Task: estimate the v2-sregTM result for IrRu2 (P-3m1).
Answer: DOS within ~0.2 eV of E_F 0.859 states/eV per atom

Q: What does r2SCAN give for a vanadium substitutional on Mo (next to 4 Nb and 4 W) in Mo4Nb3W2 (P-3m1) (substituted fraction x = 1/16)?
A: The energy of substitution is 0.10 eV.

Task: estimate the BLYP result for a Cd4HgS2Se3(11-20) slab (R3m) (thickness t = 4.2 Å).
Answer: E_vac − E_VBM 5.52 eV

Q: What does r²SCAN+D3(BJ) give for an AuC2Na(110) slab (P4/mmm) (thickness t = 5.3 Å)?
A: The E_vac − E_VBM is 5.66 eV.